ordered PbSnSe0.5TeS0.5 [Pm]; DFT (r2SCAN) (remark: doubtful: it includes the strain energy of another functional's geometry); E_f: -0.4 eV atom⁻¹
Au5Zn2 [C2/c], (0 0 1) surface, film 3.7 angstroms in thickness; DFT (r2SCAN); work function φ: 4.6 eV
CoPt2Ni9 [P-3m1]; DFT (PBEsol); net magnetization: 0.7 μ_B/atom
AgSn5 [Cmmm], (0 1 0) surface, film 14.7 angstroms in thickness; DFT (PBEsol); surface energy σ: 0.4 J/m^2
Sn2InSbTe5 [Cmc21], sheet, 2 layers; vdW-DF-C09; directionally averaged hole effective mass (harmonic mean): 0.361 m0
RuRh2Pt [P4mm]; MACE-MPA-0 (machine-learned potential); E_f: 0.0 eV atom⁻¹
GaAl2PAs2 [Immm], (001) surface, 5.7 Å film; DFT (r2SCAN); surface energy σ: 0.9 J/m^2
SrMg2Pt [Cmcm], (001) surface, 4.1 Å film; DFT (PBEsol); D(E) averaged from about 0.2 eV below to about 0.2 eV above EF: 0.473 states/eV per atom
wurtzite zinc telluride; DFT (r2SCAN); lattice constant a: 4.310 Å; lattice constant c: 7.103 Å; theoretical density: 5.609 g cm⁻³; mean NN distance: 2.646 Å; average distance from Zn to its 4 nearest neighbors: 2.647 Å [experiment: a = 4.31, c = 7.09 Å (hexagonal high-temperature form, high-temperature form, above 430 C); ZnTe (zincblende, F-43m): density 5.72 g/cm³ (300 K)]
UB2O6 (uranyl metaborate), neutral missing O atom (next to 1 U) in a sheet, calculated in a cell of 27 atoms; HISS; computed E_gap (HOMO-LUMO): 2.555 eV; largest on-site spin moment: 1.368 μB
ordered Sn0.25Si0.25Ge0.5 [Pmc2_1], neutral Si-on-Ge antisite (site 2 of 2), calculated in a cell of 32 atoms; DFT (r2SCAN); mean radial displacement of the defect's first coordination shell (positive outward): -0.035 Å; maximum displacement of a host atom from its unrelaxed position: 0.036 Å
WMoCrC3 [P3m1], (11-20) surface, 5.7 Å film; DFT (PBEsol); computed band gap: 0.0 eV
V6MnCo [P4/mmm], neutral Mn-on-Co antisite, 32-atom cell, μi = μi(pure element); hybrid DFT (HSE06) (remark: doubtful: it includes the strain energy of another functional's geometry); formation energy E_f: 1.0 eV
Y2CoNi3Ga4 [P-4m2], neutral missing Ga atom (site 1 of 3), calculated in a cell of 30 atoms; hybrid DFT (HSE06); D(E) averaged from about 0.4 eV below to about 0.4 eV above EF: 0.402 states/eV per atom
Cs2NaWF6 [Fm-3m], neutral Na self-interstitial, calculated in a cell of 30 atoms; rev-vdW-DF2 (remark: doubtful: the average over energy may be far from the value at the Fermi level itself, and can even change the other way); D(E) averaged from about 0.4 eV below to about 0.4 eV above EF: 0.778 states/eV per atom
TaTi2Ni3Al18 [C2]; DFT (r2SCAN); D(E) averaged from about 0.4 eV below to about 0.4 eV above EF: 0.367 states/eV per atom; mixing enthalpy with respect to C2 TiNiAl6 and C2 TaNiAl6: 0.723 meV/atom
Ti3TaMo8 [Immm], (0 0 1) surface, film 14.3 angstroms in thickness; DFT (PBEsol); work function φ: 4.3 eV
Nb2Cr3Fe [R-3m], substitutional W on the Nb site, substitution level 1/8; hybrid DFT (HSE06) (remark: doubtful: it includes the strain energy of another functional's geometry); substitution energy E_sub: 0.5 eV
SrV3O7 [Pmmn], substitutional Cl on the O site (2-fold site), 3.57% Cl-doped; r2SCAN0; computed largest eigenvalue gap in the neighborhood of the Fermi level: 4.476 eV; computed E_gap (HOMO-LUMO): 4.476 eV; total spin moment per cell: 13 μB; largest on-site spin moment: 1.599 μB
CaCo2P2 [P4/nmm], (1 0 0) surface, film 11.5 angstroms in thickness; DFT (r2SCAN); surface energy σ: 1.2 J/m^2
ordered Hf2Fe2IrRhAl0.5In1.5 [Fmm2]; DFT (PBEsol); computed band gap: 0.0 eV
thortveitite (scandium pyrosilicate), substitutional Pb on the Sc site, substitution level 1/6; DFT (PBEsol); substitution energy E_sub: 7.3 eV
Mn2CoO6, neutral Co-on-Mn antisite in a sheet, calculated in a cell of 27 atoms; DFT (PBEsol) (remark: not the ground state; doubtful); work function φ: 7.6 eV
Fe3Ir [Pmmn], (1 0 0) surface, film 4.0 angstroms in thickness; PBEsol+SOC; work function φ: 5.1 eV